Computed values

r2SCAN meta-GGA predicts that a neutral Nb vacancy (site 1 of 2) in TiNbN2 (P2/m) (24-atom cell) has an electronic DOS in a window of about ±0.4 eV centered on the Fermi energy of 0.362 states/eV per atom. DFT (PBEsol) predicts that a Pu_{Sr}⁰ center in rhombohedral O₄PuSr (R3̄m) (24-atom cell, chemical potentials of the pure elements) has a ΔE_f of -3.0 eV. SG4 gives an Oᵢ⁰ center in hexagonal Se₃Ta₂Te (P6̄m2) (36 atoms per supercell) (remark: doubtful: the cells may differ in a second way, such as a distortion that only some of them made, so their differences needn't come from the stated change) an electronic DOS in a window of about ±0.4 eV centered on the Fermi energy of 0.654 states/eV per atom. r2SCANh gives a Sn_{Ge}⁰ center (next to 6 Se) in triclinic Ge₃Se₅Sn₃Te (P1) (36 atoms per supercell) a theoretical max. energy gap near E_F of 0.566 eV and a theoretical gap between the highest occupied and lowest unoccupied levels of 0.566 eV. HSE12 gives a Baᵢ⁰ center in trigonal BaMoO₆Sb (P312) (27 atoms per supercell) an electronic DOS in a window of about ±0.4 eV centered on the Fermi energy of 0.181 states/eV per atom. HSE06 hybrid DFT gives the (111) facet of L12 GaPu₃ (5.1 Å thick film) (remark: not the ground state; doubtful: differences from other cells or methods may come from unequal k-meshes, smearings or other settings) a largest local spin magnetic moment μ_spin of 5.273 μ_B. PET-OMAD-S (machine-learned potential) predicts that tetragonal AlInRh₄Sc₂ (P4/mmm) has a volume per atom of 15 Å3/atom. r2SCAN meta-GGA gives the (10-11) surface of AlB2 (P6/mmm) (6.1 Å film) a surface energy of 1.7 J/m2. DFT-LDA predicts that a Te_{S} center (site 6 of 6) in monoclinic S₃SeTaW (Pm) (sublattice concentration 1/12) (remark: doubtful: the cells may differ in a second way, such as a distortion that only some of them made, so their differences needn't come from the stated change) has an electronic DOS in a window of about ±0.4 eV centered on the Fermi energy of 0.462 states/eV per atom. HSE06 hybrid DFT predicts that rhombohedral GdInS₂ (R3̄m) has a magnetic moment of 1.8 Bohr magnetons per atom. HSE06 hybrid DFT predicts that N substituting for O in GdSnO (P4/nmm) (1 in 8) has an electronic DOS in a window of about ±0.4 eV centered on the Fermi energy of 0.222 states/eV per atom, a spin polarization near the Fermi level of 4.03 %, a net spin magnetic moment per cell of 55.92 μ_B and a largest local spin magnetic moment μ_spin of 6.930 μ_B. HSE06 hybrid DFT gives an Y_{Sc} center (14-fold site) in rhombohedral Cu₂GaPtSc₄ (R3̄m) (sublattice concentration 1/16) an electronic DOS in a window of about ±0.4 eV centered on the Fermi energy of 0.494 states/eV per atom. MACE-MPA-0 (machine-learned potential) predicts that orthorhombic GeNi₂SiTi₂ (Pmc2₁) has an isotropic shear modulus μ (Hill approximation) of 79.03 GPa, a Young's modulus E in the Hill approximation of 203.5 GPa, a VRH Poisson's ratio of 0.288, a longitudinal wave velocity of the polycrystalline aggregate of 6.463 km/s, a polycrystalline shear wave velocity of 3.529 km/s and a Debye temperature (elastic) of 489.9 K. HSE06 hybrid DFT gives the (11-20) surface of InMnGaF6 (P312) (10.9 Å film) an ionisation energy of 7.1 eV. r2SCAN meta-GGA gives a neutral B interstitial in ZrCuAl (P-6m2) (36-atom cell, from the pure elements) a ΔE_f of 0.2 eV. r2SCAN meta-GGA predicts that the (110) surface of Mn2FeGa (F-43m) (8.0 Å film) has a magnetic moment of 2.1 Bohr magnetons per atom. r2SCAN+D3(BJ) predicts that monoclinic magnesium wolframate (MgWO₄) (C2/c) has a theoretical band gap E_g of 4.2 eV. When MgWO4 (wolframite, P2/c) is measured, the band gap is 4.06 eV (direct, optical absorption). DFT (PBEsol) gives the (100) facet of orthorhombic AlCaZn (Imm2) (9.0 Å thick film) (remark: doubtful) an electronic DOS in a window of about ±0.2 eV centered on the Fermi energy of 0.653 states/eV per atom. DFT (PBEsol) gives a Zn_{Ta}⁰ center in cubic Mn₄TaZn (F4̄3m) (24 atoms per supercell) a spin polarization near the Fermi level of 13.46 %. SOGGA predicts that triclinic As₂CuMg₂O₈ (P1̄) has a largest local spin magnetic moment μ_spin of 0.609 μ_B. HSE06 hybrid DFT predicts that the (001) facet of GdFeO3-type bismuth manganese trioxide (5.4 Å thick film) has an E_vac − E_CBM of 3.4 eV. HSE06 hybrid DFT predicts that monoclinic Ag₃Ni₂O₆Pt (C2/m) has an electronic DOS in a window of about ±0.4 eV centered on the Fermi energy of 0.186 states/eV per atom, a spin polarization near the Fermi level of 96.01 % and a largest local spin magnetic moment μ_spin of 1.498 μ_B. HSE06 hybrid DFT predicts that Fr3HCl2 (P3m1) has a lattice parameter a of 9.877 Å and a c-axis length of 12.19 Å. DFT (PBEsol) predicts that monoclinic AgGaS₃Zn (Cm) has a B_0 of 74 GPa.